Calculated properties

Formula, Symmetry, Case, Theory, Remark, Substitutional energy [eV]
Sr2PbO4-type Cd₂SnO₄, -, "Cl at the O position (5-fold site), on 1 of 16 sublattice sites", SevenNet-0+D3(BJ) (machine-learned potential), -, 1.74
Ba3MnSb2O9, P-3m1, "Mo substituting for Sb, 1 in 4", DFT-r2SCAN, -, -1.78
cubic Pt₇In, "Fm3̄m, no. 225", "Ag at the In position, on 1 of 4 sublattice sites", PET-OMAD-S (machine-learned potential), -, 1.36
Pb8Se5Te3, C2/m, "S substituting for Te (site 1 of 2), 1 in 9", DFT-HSE06, -, -0.05
orthorhombic Mo₃Pd₁₃, "Amm2, no. 38", "Cu at the Pd position (site 1 of 7), on 1 of 26 sublattice sites", DFT-HSE06, -, 0.26
SnGe3O8, C2, "Al substituting for Ge (site 2 of 2), 1 in 6", DFT-PBEsol, -, -0.75
rhombohedral Mo₃S₄, "R3̄, no. 148", "F at the S position (4-fold site), on 1 of 16 sublattice sites", r2SCAN+SOC, -, -1.21
monoclinic Li₂CuO₂, "C2/m, no. 12", "Mg at the Li position, on 1 of 12 sublattice sites", DFT-r2SCAN, -, -0.18
fergusonite LuNbO₄, -, "Au at the Nb position, on 1 of 4 sublattice sites", r2SCAN+rVV10, -, 12.15
D024 TiPt₃, "P6₃/mmc, no. 194", "Bi at the Pt position (site 1 of 2), on 1 of 24 sublattice sites", r2SCAN+SOC, doubtful: it includes the strain energy of another functional's geometry, 3.35
In5Ga2As7, Cm, "Sn substituting for Ga (site 1 of 2), 1 in 6", DFT-PBEsol, doubtful, 0.54
MoSi2-type Ti₂Pd, -, "Ag at the Pd position, on 1 of 9 sublattice sites", DFT-HSE06, -, 1.72
monoclinic Ti₃Ta₂C₄, "C2/m, no. 12", "Nb at the Ta position, on 1 of 6 sublattice sites", PET-OMat-S (machine-learned potential), -, 0.19
tetragonal NiAl₂O₄, "I4₁/amd, no. 141", "Mo at the Al position, on 1 of 8 sublattice sites", DFT-r2SCAN, doubtful: the reference from which the result counts may be unsound, 2.73
triclinic GaAl₄BP₆, "P1, no. 1", "Pb at the Al position (site 2 of 4), on 1 of 8 sublattice sites", MACE-MPA-0 (machine-learned potential), -, 2.04
monoclinic Hf₈C₃N₄, "C2/m, no. 12", "Si at the C position (site 1 of 2), on 1 of 6 sublattice sites", DFT-r2SCAN, doubtful, 4.10